Sn2TiWSe8 [No. 12] by PBEsol → average volume per atom 24.6 Å³/atom
Pb3STeSe [No. 12], -2.4% biaxial strain in the (100) plane by HSE06 → unit cell dimension a 23.28 angstrom, unit-cell parameter b 4.292 angstrom, lattice parameter c 7.443 angstrom, mass per unit volume 8.103 g/cm3, nearest-neighbor distance averaged over all atoms 3.042 angstrom, shortest Pb nearest-neighbour distance 2.959 angstrom